DFT results

Calculations on Pt3Al2 (P-3m1, No. 164) with r2SCAN yield a mean Bader charge on platinum atoms of -1.49 e and a mean Bader charge on aluminum atoms of 2.23 e.
With r2SCAN, we obtain for La2Pd6Si (R-3m, No. 166) a mean Bader charge on lanthanum atoms of 1.59 e, a mean Bader charge on palladium atoms of -0.63 e and a mean Bader charge on silicon atoms of 0.62 e.
With r2SCAN, we obtain for MnCu4Au5 (P4/mmm) a mean Bader charge on manganese atoms of 1.02 e, a mean Bader charge on copper atoms of 0.36 e and a mean Bader charge on gold atoms of -0.50 e.
With r2SCAN, we obtain for Sr2Ca5Sn3N2 (Cmmm, No. 65) a mean Bader charge on strontium atoms of 1.30 e, a mean Bader charge on calcium atoms of 1.36 e, a mean Bader charge on tin atoms of -1.76 e and a mean Bader charge on nitrogen atoms of -2.07 e.
With r2SCAN, we obtain for Sc2Ti3Ga4 (P21/c) a mean Bader charge on scandium atoms of 1.51 e, a mean Bader charge on titanium atoms of 1.15 e and a mean Bader charge on gallium atoms of -1.61 e.
With r²SCAN+rVV10, we obtain for KBiHgS3 (P21/m, No. 11) a mean Bader charge on potassium atoms of 0.84 e, a mean Bader charge on bismuth atoms of 1.35 e, a mean Bader charge on mercury atoms of 0.47 e and a mean Bader charge on sulfur atoms of -0.88 e.
With r2SCAN, we obtain for HfTa4B6 (Cmmm) a mean Bader charge on hafnium atoms of 1.72 e, a mean Bader charge on tantalum atoms of 1.15 e and a mean Bader charge on boron atoms of -1.05 e.
Calculations on Ni5AuZn4 (P4/mmm, No. 123) with r2SCAN yield a mean Bader charge on nickel atoms of -0.12 e, a mean Bader charge on gold atoms of -0.37 e and a mean Bader charge on zinc atoms of 0.24 e.
With r2SCAN, we obtain for Zr5Ge2As (I4/mcm) a mean Bader charge on zirconium atoms of 1.04 e, a mean Bader charge on germanium atoms of -1.66 e and a mean Bader charge on arsenic atoms of -1.85 e.
Calculations on ordered FeGa0.25Al0.75 (Pmmm, No. 47) with r2SCAN yield a mean Bader charge on iron atoms of -0.65 e, a mean Bader charge on gallium atoms of -0.70 e and a mean Bader charge on aluminum atoms of 1.10 e.
With r2SCAN, we obtain for Mo5Cr11 (Pm, No. 6) a mean Bader charge on molybdenum atoms of -0.31 e and a mean Bader charge on chromium atoms of 0.14 e.
With r²SCAN+rVV10, we obtain for La10Tc2Br15 (P-1, No. 2) a mean Bader charge on lanthanum atoms of 1.52 e, a mean Bader charge on technetium atoms of -2.01 e and a mean Bader charge on bromine atoms of -0.74 e.
With r2SCAN, we obtain for Y2RuIrGa4 (Amm2, No. 38) a mean Bader charge on yttrium atoms of 1.71 e, a mean Bader charge on ruthenium atoms of -1.23 e, a mean Bader charge on iridium atoms of -1.68 e and a mean Bader charge on gallium atoms of -0.13 e.
With r2SCAN, we obtain for Pt4Cu5Ag (Pmmm, No. 47) a mean Bader charge on platinum atoms of -0.44 e, a mean Bader charge on copper atoms of 0.35 e and a mean Bader charge on silver atoms of -0.01 e.
With r²SCAN+rVV10, we obtain for AlSn4S6 (Cc, No. 9) a mean Bader charge on aluminum atoms of 2.34 e, a mean Bader charge on tin atoms of 1.11 e and a mean Bader charge on sulfur atoms of -1.13 e.
With r²SCAN+rVV10, we obtain for K2GaI3 (Immm, No. 71) a mean Bader charge on potassium atoms of 0.82 e, a mean Bader charge on gallium atoms of 0.58 e and a mean Bader charge on iodine atoms of -0.74 e.